DFT results

formula  functional  remark  static dielectric constant
a-La0.88Al0.12O0.88N0.41  r2SCAN  a learned potential made the glass  27.2
amorphous W21Te79 oxide  r2SCAN  a learned potential made the glass  27.7
a-Si0.88Y0.12O0.68N0.84  r2SCAN  a learned potential made the glass  8.20
amorphous GeO2-doped HfO2 (7 mol% GeO2)  r2SCAN  a learned potential made the glass  17.8
a-SnO2-GeO2-In2O3-ZnO (molar ratio 52.2:21.7:8.7:17.4)  r2SCAN  a learned potential made the glass  13.2
a-Se66Ge19As15  r2SCAN  a learned potential made the glass  8.62
a-Si0.83Mg0.17O1.67N0.11  r2SCAN  a learned potential made the glass  5.05
amorphous Al53Ti36Si11 oxide  r2SCAN  a learned potential made the glass  12.3
amorphous Ge64W21Ti9Bi6 oxide  r2SCAN  a learned potential made the glass  7.53
amorphous B44Zn39P17 oxide  r2SCAN  a learned potential made the glass  7.26
a-Se56Ge27Te17  r2SCAN  a learned potential made the glass  10.0
amorphous Y88Al12 oxide  r2SCAN  a learned potential made the glass  17.0